According to G₀W₀@r²SCAN, monoclinic Li2Cd2O3 (space group C2/m, no. 12) has a least direct gap by G0W0 from r2SCAN of 2.10 eV and an excess of the least direct gap over the band gap by G0W0 from r2SCAN of 0.19 eV. According to r²SCAN+U+rVV10, orthorhombic Mn12F23 (space group Pmm2, no. 25) has a bipolar splitting of 0.00 eV. According to r²SCAN+U, orthorhombic TlMnZrF7 (space group Cmcm, no. 63) has a spin polarisation of a current along its best direction of 0.0 %, a largest altermagnetic splitting of 0.00 eV and a mean altermagnetic splitting of 0.000 eV. At the r²SCAN level, monoclinic LiCuO2 (space group P2_1/c, no. 14) shows a computed band gap of 0.5 eV.